Simulation summary

When SrLaAgTe3 (P21/m) is calculated with GGA-PBEsol, the formation energy from the elements is -1.25 eV/atom.
We ran r²SCAN+SOC on a neutral vacant titanium site (Va(Ti)) (13-fold site) in HfTi₃N (Pmn2₁) (30-atom supercell, referenced to the pure elements) (remark: doubtful: it includes the strain energy of another functional's geometry) and found that its defect formation enthalpy ΔHf is 3.09 eV.
When a tungsten-on-vanadium substitution (W(V)) in beta-Cu₃V₂O₈ (site fraction 1/4) is calculated with HISS (remark: not the ground state), the calculated HOMO-LUMO gap is 0.985 eV, the total magnetization of the cell is 5 Bohr magnetons and the maximum atom-resolved spin moment is 0.799 Bohr magnetons.
When CsPbInBr₄Cl₂ (C2) is calculated with SevenNet-l3i5 (machine-learned potential), the Voigt–Reuss–Hill shear modulus is 3.74 GPa, the Young's modulus (Voigt–Reuss–Hill average) is 9.84 GPa, the largest normal-mode wavenumber at the simulation cell's Brillouin-zone center is 200.6 cm⁻¹, the energy of mixing ΔE_mix (reference states: CsPbInCl₆ and CsPbInBr₆, both in space group P312) is 1.101 meV per atom, the Poisson's ratio (Voigt–Reuss–Hill average) is 0.315 and the longitudinal acoustic velocity (polycrystalline average) is 1.943 km s⁻¹.